tungsten at a Σ = 17 (410)[001] symmetrical tilt boundary in an fcc copper bicrystal, solute swapped for a Cu atom 1.9 Å from the plane of the boundary, one per 0.79 nm² of boundary area / r²SCAN (remark: this method missed its lab check) / E_seg relative to a substitutional site in bulk Cu (negative if bound): -0.21 eV